{"compound": "InKCs2Br4", "space_group": "P2/m", "system": "at 4.5 GPa", "method": "r2SCAN meta-GGA", "a-axis lattice constant [Å]": 8.197, "cell parameter along the b axis [Å]": 4.247, "length of lattice vector c [Å]": 8.215, "ρ_calc [g/cm³]": 4.451, "average nearest-neighbor distance [Å]": 3.193, "minimum first-shell coordination distance d_min of Br [Å]": 3.119}
{"compound": "Hf3S5Te", "space_group": "P31m", "method": "r2SCAN+rVV10", "a-axis lattice constant [Å]": 6.380, "length of lattice vector c [Å]": 6.237, "ρ_calc [g/cm³]": 6.218, "average nearest-neighbor distance [Å]": 2.572}